DFT results

formula & space group & case & method & remark & result \\
\hline
indium gallium oxide (amorphous, 3 In per 1 Ga) & - & O atom (bonded to 4 In; 3.13 Å from the defect) at an O vacancy holding two H (charge 0; as two H on metals; the missing O was bonded to 3 In and 1 Ga; nearest metals In at 2.1 Å, Ga at 2.2 Å, In at 2.3 Å, In at 2.4 Å and In at 3.3 Å) & HSE06 on r²SCAN geometries & such values missed their lab check; a learned potential made the glass & ¹⁷O quadrupole coupling C_Q (eQV_zz/h) -1.94 MHz \\
monoclinic HfO2 & P21/c & Sc on Hf's site next to interstitial Cu, charge +2, atom: Sc with 7 O at 2.04 to 2.30 Å and 1 Cu at 2.55 Å, part of the defect & HSE06 ΔSCF on r²SCAN geometries & such values missed their lab check, which had only other elements & Sc 2p core-level shift with respect to Sc_Hf in the -1 charge state 0.67 eV \\
hydroxylated monoclinic ZrO2(001), with 7.5 bridging OH per nm² & - & reaction O-H* + TaCl5 → O-TaCl4* + HCl (first ligand exchange), 1.07 nm² cell & r²SCAN+rVV10 & this method missed its lab check on barriers; a higher saddle may lie on the way; a lower path may exist; the saddle may be that of another motion & activation energy barrier relative to an intermediate state 1.49 eV; transition state energy E$_{TS}$ referenced to the non-interacting reactants -1.10 eV; reverse activation barrier from an intermediate 1.29 eV \\
hydroxylated α-cristobalite SiO$_{2}$(101) (single silanols, 4.9 OH/nm²) & - & band of the bend of OH bonded to Si (mixed with the Si-O stretch of OH bonded to Si; motion of the slab's own bonds; the higher in wavenumber of 2 such; 2 modes per cell) at the reacting site before the step O-SiMe3* + MoO2Cl2 → O-MoO2Cl* + SiMe3Cl (earlier: SiMe3(NMe2) binds at O-H and loses NMe2 as HNMe2), 1.6 nm² cell & r²SCAN+rVV10 & - & band composition (share of the assigned motion) 45 % \\